Simulation summary

| compound | theory | volume [Å^3/atom] |
|---|---|---|
| Cu3Au-type PtCu<sub>3</sub> | r²SCAN | 12.5 |